First-principles data

compound, space group, system, functional, remark, result
Janus PtSSe, -, -, PBE+D3(BJ), -, lattice constant a 3.679 Å; lattice constant c 4.692 Å; density 9.242 g/cm³; mean distance to the nearest neighbour 2.453 Å; mean spacing of the layers 4.692 Å
TiGeSi2N4O2, "P1, No. 1", "Cl incorporated on the O sublattice (next to 2 Si), 25% Cl doping", DFT (PBE), -, lattice constant a 5.146 Å; lattice constant b 5.692 Å; lattice constant c 5.707 Å; mean distance from the doped site to its 2 nearest neighbours 2.321 Å; change in volume per atom 7.409 %
Cd5ZnS5Se, "P3m1, No. 156", "In incorporated on the Cd sublattice (site 2 of 5), site fraction 1/20", r2SCAN meta-GGA, -, lattice constant a 4.129 Å; lattice constant c 20.43 Å; mean distance from the doped site to its 4 nearest neighbours 2.570 Å; change in volume per atom 0.713 %
W2Si3C5, "P3m1, No. 156", "N incorporated on the C sublattice (site 5 of 5), 6.67% N doping", DFT (PBEsol), "doubtful: the cells may differ in a second way, such as a distortion that only some of them made, so their differences needn't come from the stated change", lattice constant a 3.081 Å; lattice constant c 13.66 Å; mean distance from the doped site to its 4 nearest neighbours 1.994 Å; change in volume per atom -0.565 %
HfNiSi, "F-43m, No. 216", -, DFT (PBEsol), -, lattice constant a 5.720 Å; density 9.413 g/cm³; mean distance to the nearest neighbour 2.477 Å; mean distance from Si to its 4 nearest neighbours 2.477 Å
TaNbO5, "Pmm2, No. 25", "Mo incorporated on the Ta sublattice (5-fold site), site fraction 1/4", DFT (PBE), -, lattice constant a 3.833 Å; lattice constant b 7.408 Å; lattice constant c 6.244 Å; mean distance from the doped site to its 5 nearest neighbours 1.898 Å; change in volume per atom -0.242 %
Cu2FeGeS4, "I-42m, No. 121", "Sb incorporated on the Ge sublattice, site fraction 1/4", DFT (PBE), not the ground state, lattice constant a 5.374 Å; lattice constant c 10.63 Å; mean distance from the doped site to its 4 nearest neighbours 2.550 Å; change in volume per atom 2.161 %
In3Ga3S2Se4, "Cm, No. 8", -, PBE+D3(BJ), -, lattice constant a 16.28 Å; lattice constant b 3.835 Å; lattice constant c 11.99 Å; density 5.018 g/cm³; mean distance to the nearest neighbour 2.485 Å; β of the conventional cell 124.4 °
Sc4AlInN6, "C2/m, No. 12", "O incorporated on the N sublattice (next to 2 Al, 1 In and 3 Sc), 16.7% O doping", DFT (PBE), -, lattice constant a 16.37 Å; lattice constant b 3.192 Å; lattice constant c 5.487 Å; mean distance from the doped site to its 6 nearest neighbours 2.318 Å; change in volume per atom 0.690 %
Au3Mg2, "P-3m1, No. 164", -, DFT (PBEsol), -, lattice constant a 4.491 Å; lattice constant c 5.607 Å; density 10.84 g/cm³; mean distance to the nearest neighbour 2.726 Å; shortest distance between two atoms 2.708 Å
ringwoodite (Mg2SiO4), -, "Ag incorporated on the Mg sublattice, site fraction 1/16", DFT (PBE), -, lattice constant a 8.193 Å; mean distance from the doped site to its 6 nearest neighbours 2.251 Å; change in volume per atom 1.628 %
YAuCu4, "F-43m, No. 216", -, DFT (PBE), -, lattice constant a 7.146 Å